First-principles data

1. CuPdCo8Ni in Cm, monoclinic: PBEsol magnetic moment per atom 1.28 μB/atom
2. Mg2In5Bi in Pbam, orthorhombic: BEEF-vdW (remark: doubtful: it includes the strain energy of another functional's geometry) formation energy from the elements 0.02 eV/atom
3. Fe4Co in Fmmm, (010) surface, 5.9 Å film: HSE06 magnetic moment per atom 2.70 μB/atom
4. FeAl6Si2 in P-62m, hexagonal, (10-10) facet, 5.8 Å thick layer: r²SCAN work function Φ 4.15 eV